| compound | symmetry | system | functional | remark | result |
|---|---|---|---|---|---|
| fluorinated silica glass (SiOF) at 7 at.% F (simulated as Si36F8O68) | - | reaction Si-F + NH3 → Si-NH2 + HF of one molecule with one Si-F bond, at one 1.58 Å bond picked as typical, with the attacked Si bonded to F at 1.58, O at 1.60, O at 1.61 and O at 1.61 Å, and the leaving F to 1 Si, with the molecule beside it, before it reacts | r²SCAN+rVV10 | the glass is a bond-switching model | net Bader charge of the silicon atom under attack 3.28 e; QTAIM charge of the leaving F atom -0.85 e; atoms-in-molecules (AIM) net charge of the molecule's nitrogen -1.20 e; AIM charge on the hydrogen atom being transferred 0.40 e |
| amorphous multicomponent oxide with In, Ga and Zn cations in a mole ratio of 4:2:3 | - | O atom (bonded to 2 In, 1 Ga and 1 Zn; 2.70 Å from the defect) at interstitial H (charge -1; as H on metal; nearest metals Zn at 1.7 Å, In at 2.0 Å, Ga at 2.5 Å, Zn at 3.0 Å and In at 3.1 Å) | r²SCAN | such values missed their lab check; a learned potential made the glass; usually not the lowest form at this charge; includes a lasting rearrangement of the glass | NQCC C_Q for ¹⁷O -2.72 MHz; asymmetry η_Q of the quadrupole coupling tensor 0.68 |
| gas-phase dissociative ionization e⁻ + SiMeCl3 → SiMeCl2 + Cl⁺ + 2 e⁻ | - | - | CCSD(T)//ωB97X-D3(BJ) | not checked against measurements | thermochemical onset at 0 K 17.70 eV |
| gaseous Sn2F4 | - | from the crystal with space group C2/c, 4 formula units per primitive cell | rev-vdW-DF2 | - | electric dipole moment 0.00 D; harmonic wavenumber of the lowest-frequency vibrational mode 26 1/cm; average tin–fluorine bond length 2.089 Å |
| amorphous multicomponent oxide with In, Ga and Zn cations in a mole ratio of 3:1:2 | - | O atom (bonded to 1 In and 2 Zn at 1.92 to 2.12 Å), quenched sample no. 3, free of defects | r²SCAN with semicore states | such values missed their lab check; a learned potential made the glass | NQCC C_Q for ¹⁷O 2.61 MHz |
| gaseous AuCl(CNMe)⁻ | - | doublet, anion of: chloro(methyl isocyanide)gold | ωB97X-D3(BJ) | - | net Hirshfeld charge on the Au atom 0.03 e; net Hirshfeld charge on the Cl atom -0.53 e; Hirshfeld charge on the methyl isocyanide ligand -0.51 e; Hirshfeld spin population on the Au atom 0.16; Hirshfeld spin population on the Cl atom 0.03; Hirshfeld spin population on the methyl isocyanide ligand 0.81 |
| aqueous cleavage of the Si-Si bond of Si(SiH3)(PH2)(OH)-SiH3 (a cluster model of silicon with phosphorus) by HF2⁻ | - | 1 M etchant, 3 more waters treated explicitly, associative channel | DLPNO-CCSD(T)/CBS//B3LYP-D4 plus ωB97M-V/SMD solvation | this method missed its lab check | relative Gibbs energy of the pre-reactive complex (25 °C, separated reactants as zero) 21.0 kJ mol⁻¹; free energy of TS1 with respect to the isolated reactants at 25 °C (Si–F formation with 2 H transfers) 61.0 kJ mol⁻¹; Gibbs free energy change for forming the intermediate adduct from the separated reactants at 25 °C 40.3 kJ mol⁻¹; Gibbs energy at 25 °C of the second activated complex (Si–Si bond scission and 3 hydrogen transfers) taking the separated reactants as zero 80.9 kJ mol⁻¹; free energy of the product complex with respect to the isolated reactants at 25 °C -92.2 kJ mol⁻¹ |
| a-In-Zn-O (cation ratio In:Zn = 1:2) | - | O atom (bonded to 2 In and 2 Zn at 1.98 to 2.52 Å), quenched sample no. 1, free of defects | HSE06 on r²SCAN geometries | such values missed their lab check; a learned potential made the glass | NQCC C_Q for ¹⁷O 3.11 MHz |
| Mg/Mg(0001), single adatom | - | - | r²SCAN+rVV10 | - | nearest-neighbor Mg distance at the saddle point of the minimum-barrier hop 2.96 Å; z_TS − z_top(clean) for the lowest-barrier hop 2.16 Å; Hirshfeld spin moment (absolute value) of the diffusing adatom at the top of the lowest hopping barrier 0.21 μB |
| gaseous C3F6 | - | name: hexafluoropropene | ωB97M-V//ωB97X-D3(BJ) | - | cation relaxation energy (E_relaxed − E_neutral geometry) -0.61 eV |
| bare Cu(111) | - | MoO2Cl2 adsorbed on a full inhibitor layer of butylphosphonic acid (bound by BuPO3H2 → PC4H10O3* + ½ H2; 5.4 per nm²), less one molecule per cell,, 1.48 nm² cell, gas at 10 Pa | transition-state theory on rev-vdW-DF2//r²SCAN+rVV10 | not checked against measurements; the reference layer relaxed to a lower form; with estimated vibrations | common logarithm of the fraction of sites occupied by the intact molecule at equilibrium at 400 °C, disregarding reactions -10.7 |
| amorphous WO3 with 4.1 OH per nm² (a model of tungsten's native oxide) | - | reaction Ru(cymene)(chd) → C16H21Ru* + H* (by C-H scission; Ru(cymene)(chd) = (1,3-cyclohexadiene)(p-cymene)ruthenium), 1.46 nm² cell | r²SCAN+rVV10 | this method missed its lab check on barriers; a lower path may exist; one patch of a glass that a learned potential made | apparent activation energy relative to the separated reactants 0.32 eV |
| amorphous SiCN:H with a hydrogen content of 21 at.% (simulation cell Si46N32C26H28) | - | one CO2 molecule, static structure, most stable location in one simulation box, center-to-nearest-atom distance in undisturbed glass: 2.15 Å, shortest contact: O···H 2.18 Å | r²SCAN+rVV10 | the glass is a bond-switching model; for the intact gas, which may also react with the glass | 7th highest harmonic frequency of the guest (host atoms fixed) 100 1/cm; 8th highest harmonic frequency of the guest (host atoms fixed) 80 1/cm; 9th highest harmonic frequency of the guest (host atoms fixed) 70 1/cm |
| AlCpI2 adsorbed on Al-terminated θ-CuAl2(001) | - | - | rev-vdW-DF2 | this method missed its lab check on binding energies; an adsorbate has partly split | free energy of adsorption with harmonic vibrational contributions at 200 °C and 10 Pa -0.82 eV; free energy of adsorption with harmonic vibrational contributions at 300 °C and 10 Pa -0.55 eV; free energy of adsorption with harmonic vibrational contributions at 400 °C and 10 Pa -0.29 eV |
| wurtzite OZn | No. 186 | Co atom occupying a Zn lattice site (Co_Zn), charge 0, spin 3/2, about C3v symmetry, nucleus: Zn with 4 O at 1.97 to 1.98 Å, 3.21 Å from the atom with the most spin, mean of 3 alike | HSE | the isotropic part lacks core polarization | zinc-67 hyperfine interaction along the principal axis of weakest coupling 0.13 MHz; intermediate-magnitude principal value of the ⁶⁷Zn hyperfine tensor 0.30 MHz; principal component of A(⁶⁷Zn) with the largest absolute value 0.66 MHz |
| aqueous Ge(SiH3)2F-SiH3 + F⁻ reaction (Ge–Si cleavage, SiGe cluster model) | - | extra explicit H2O: 3, etchant: 1 mol/L, pathway: direct, no adduct | ωB97M-V/SMD//B3LYP-D4 | this method missed its lab check; the change with temperature is unreliable; ωB97M-V's barriers for Ge and SiGe are far above those from measured etch rates | Gibbs energy of activation at 80 °C taken as the largest increase from the reactants or any preceding minimum 157.0 kJ mol⁻¹; log10 k (Eyring, per bond, k in s⁻¹, 80 °C, 1 M etchant) -10.4 |
| β-N4Si3 | No. 176 | Ti atom occupying a Si lattice site (Ti_Si), charge -1, spin 1/2, about Cs symmetry, nucleus: Si with 4 N at 1.67 to 1.76 Å, 2.97 Å from the atom with the most spin | DD-PBE0 on HSE06 geometries | the isotropic part lacks core polarization | isotropic hyperfine constant a(²⁹Si) -27.3 MHz; ²⁹Si anisotropic HFCC A_aniso (A∥ = A_iso + 2A_aniso) -0.99 MHz |
| bare (110) face of molybdenum | - | reaction GaCl3 → Ga* + Cl* + Cl* + Cl* (in which further bonds part too), in-plane cell area 1.12 nm², pressure of the gas 10 Pa | transition-state theory on optB88-vdW//r²SCAN+rVV10 | r2SCAN+rVV10 missed its lab check on sticking probabilities; a lower, reacted state exists; an upper limit; no saddle was found | log10 of the reactive sticking coefficient at 250 °C 0.0 |
| a-In-Ga-O (cation ratio In:Ga = 1:2) | - | Ga atom (bonded to 4 O; 3.41 Å from the defect) at an O vacancy holding one H (charge -1; as H on metal; the missing O was bonded to 2 In and 2 Ga; nearest metals Ga at 1.9 Å, Ga at 2.4 Å, In at 2.5 Å, In at 2.6 Å and In at 2.7 Å) | r²SCAN | such values missed their lab check; a learned potential made the glass; metals trap two of the electrons, and in HSE06 such forms are almost never as stable as charge +1 | nuclear quadrupole coupling constant C_Q of ⁷¹Ga -11.4 MHz; asymmetry η_Q of the quadrupole coupling tensor 0.47 |
| bare monoclinic-phase ZrO2 (-111) substrate | - | intact adsorbed SiMe2(NMe2)2, adsorption density 0.75 nm⁻² | r²SCAN on r²SCAN+rVV10 geometries | - | ΔE_vac (adsorbate-covered minus adsorbate-free surface) -1.09 eV |
| gas-phase reaction [GeI2]2 → 2 GeI2 | - | - | ωB97M-V//PBE0-D3(BJ) in PySCF | not checked against measurements | dissociation enthalpy (T = 298 K) 85.6 kJ mol⁻¹ |
| organosilicate glass (SiCOH) with CH3/Si = 2/3 (Si27C18O45H54 model) | - | one H2O molecule, at the bottleneck of one simulation cell, centered 1.61 Å from the nearest atom of the unperturbed glass, shortest guest–host contact H···O 2.07 Å | r²SCAN on r²SCAN+rVV10 geometries | not checked against measurements; the glass is a bond-switching model; a lower path may be missing | percolation barrier for permeation through the glass, measured from the free gas -0.01 eV; diffusion activation energy E_D (maximum along the most favourable pathway through the glass, measured from the most stable site) 0.29 eV |
| β-Ga2O3 | No. 12 | Cr atom occupying a Ga lattice site (Cr_Ga), S = 1/2 center of charge +2 and roughly Cs symmetry, on the Ga site coordinated by 4 O at 1.84 Å on average | PBEsol on HSE06 geometries | - | total spin population on the Cr atoms 0.89 electrons; total spin population on the Ga atoms 0.04 electrons; total spin population on the O atoms 0.07 electrons |
| Ti | No. 194 | randomly distributed H interstitials, defect-to-lattice-site ratio 3.1:100 | r²SCAN on PBEsol geometries | - | Fermi-level DOS per atom 0.85 states/(eV atom) |
| a-Ga-Zn-O (cation ratio Ga:Zn = 1:5) | - | O atom (neighbours Zn at 1.95 Å (which has 4 O), Zn at 2.02 Å (3 O), Zn at 2.05 Å (4 O), Zn at 2.08 Å (4 O); 3.32 Å from the defect) at an O vacancy (charge +1; the missing O was bonded to 4 Zn; nearest metals Zn at 1.8 Å, Zn at 2.0 Å, Zn at 2.2 Å, Zn at 2.7 Å and Zn at 3.6 Å) | r²SCAN | not checked against measurements; a learned potential made the glass; this form is never the stable one in HSE06 | isotropic hyperfine interaction constant of the ¹⁷O nucleus -26.2 MHz; ¹⁷O hyperfine tensor eigenvalue closest to zero -19.7 MHz; ¹⁷O hyperfine principal value (intermediate in magnitude) -20.1 MHz; largest-magnitude principal value of the ¹⁷O hyperfine tensor -38.8 MHz |
| *C2H2 → *CHC + *H on CoSi2(111) (Si-terminated) | - | - | r²SCAN+rVV10//rev-vdW-DF2 | not checked against measurements | reaction energy for separately adsorbed reactants and products 0.87 eV |
| (0001) surface of AlN, three quarters of its topmost aluminum atoms capped by NH2 and the remainder by NH3, following adsorption of 1.0 HF per square nanometer | - | removal of one surface atom as NH3(g), cell area 1.00 nm² | r²SCAN+rVV10 | not checked against measurements; an upper bound; the polar slab has an unscreened field | removal energy of the most easily removed site found, with surface species providing any ligands 0.36 eV |
| Ni(110) substrate with a pseudomorphic Co coating | - | - | r²SCAN+rVV10 | - | in-plane misfit strain with respect to fcc (110) of the same atomic volume (positive in tension) -0.4 % |
| bare TiN(100) | - | ordered monolayer of the thiol C4H10S (R-SH → RS* + ½ H2, R = butyl), 3.2 molecules per nm², 2 per cell | rev-vdW-DF2 | this kind of calculation missed its lab check; such tilts were far too large | average tilt of the tails away from the perpendicular to the surface 58.5 ° |
| polar orthorhombic (Pca21) HfO2 | - | (001) film at +3% biaxial strain | r²SCAN+rVV10 | - | Hf effective coordination number 6.5; mean bond distance of Hf to its bonded neighbours 2.146 Å; O effective coordination number 3.3; mean bond distance of O to its bonded neighbours 2.147 Å |
| the aqueous equilibrium [Zn(C3H4N2)(H2O)5]²⁺ ⇌ [Zn(C3H4N2)(OH)(H2O)3]⁺ + H2O + H⁺ | - | ligand, in any protonation state: imidazole | DLPNO-CCSD(T)/CBS//B3LYP-D4 plus ωB97M-V/SMD solvation with no outer waters and a literature proton hydration energy | the same calculation in ωB97M-V/SMD missed its lab check; the method's mean absolute error on like measurements is 4.4 log units | pKa value at 25 °C 6.3 |
| Pca2_1 Hf0.5Zr0.5O2 (101) slab in vacuum (8 cation layers) | - | polar direction c, Hf/Zr/Hf/Zr plane sequence, per 37 Å² cell the positive face gains 1 Cl⁻ and the negative face an equal number of H⁺ | HSE06 on r²SCAN+rVV10 geometries | not checked against measurements | surface energy per unit area (mean of both faces, relative to the crystal and free HCl at 0 K) 1.1 J/m²; energy measured from the monoclinic (P21/c) bulk and a reservoir of free HCl at 0 K 377.3 meV per cation; bulk energy difference ΔE, parent phase minus monoclinic (P21/c) phase 66.5 meV per cation; reaction energy ΔE per +/− charge pair deposited on the surfaces of the adsorbate-free slab, with HCl as reactant (negative if downhill) -3.277 eV |